Computed values

According to WC, trigonal BiInF6 (P3) (remark: doubtful: it includes the strain energy of another functional's geometry) has a total-energy difference E − E(ordered R-3) of 1.785 meV per atom.

At the SG4 level, Ti3V3MoCo (Fmm2) (remark: doubtful: it includes the strain energy of another functional's geometry) shows a total-energy difference E − E(ordered R-3) of 7.000 meV per atom.

According to mBEEF, rhombohedral CdLa2MnO6 (R3) (R3 site ordering, fraction of unlike pairs = 57%) (remark: doubtful: it includes the strain energy of another functional's geometry) has a total-energy difference E − E(ordered R-3) of 49.22 meV per atom.

According to HSE06, trigonal CuRhF6 (P-3) (remark: doubtful: it includes the strain energy of another functional's geometry) has a total-energy difference E − E(ordered R-3) of 13.67 meV per atom.

At the LDA level, trigonal CdSnBr6 (P-3) (remark: doubtful: it includes the strain energy of another functional's geometry) shows a total-energy difference E − E(ordered R-3) of 8.308 meV per atom.

At the HSE06 level, trigonal AuAgF6 (P-3) (remark: doubtful: it includes the strain energy of another functional's geometry) shows a total-energy difference E − E(ordered R-3) of 111.1 meV per atom.

According to MS-B86bl, trigonal GeIrF6 (P-3) (remark: doubtful: it includes the strain energy of another functional's geometry) has a total-energy difference E − E(ordered R-3) of -104.0 meV per atom.

At the r2SCANh level, MoSbF6 (P-3) (remark: not the ground state; doubtful: it includes the strain energy of another functional's geometry) shows a total-energy difference E − E(ordered R-3) of 35.61 meV per atom.

According to LDA, trigonal ZnRhF6 (P3) (remark: doubtful: it includes the strain energy of another functional's geometry) has a total-energy difference E − E(ordered R-3) of 48.04 meV per atom.

At the HSEsol level, trigonal WTeO6 (P3) (remark: doubtful: it includes the strain energy of another functional's geometry) shows a total-energy difference E − E(ordered R-3) of -0.896 meV per atom.

At the mBEEF level, trigonal MgTiCl6 (P3) (remark: doubtful: it includes the strain energy of another functional's geometry) shows a total-energy difference E − E(ordered R-3) of 19.11 meV per atom.

According to HSE06, trigonal Hf6NO (P3) (remark: doubtful: it includes the strain energy of another functional's geometry) has a total-energy difference E − E(ordered R-3) of 2.211 meV per atom.

According to MACE-MPA-0 (machine-learned potential), rhombohedral CdHfO3 (R32) (R3 site ordering, fraction of unlike pairs = 12%) has a total-energy difference E − E(ordered R-3) of 136.3 meV per atom.

At the r2SCAN level, trigonal ZnIrBr6 (P-3) (remark: doubtful: the cells may differ in a second way, such as a distortion that only some of them made, so their differences needn't come from the stated change) shows a total-energy difference E − E(ordered R-3) of -18.53 meV per atom.

According to vdW-DF2, trigonal CuSbF6 (P-3m1) (remark: doubtful: it includes the strain energy of another functional's geometry) has a total-energy difference E − E(ordered R-3) of 85.86 meV per atom.

At the SCAN+rVV10 level, trigonal InTlF6 (P3) (remark: doubtful: it includes the strain energy of another functional's geometry) shows a total-energy difference E − E(ordered R-3) of 0.048 meV per atom.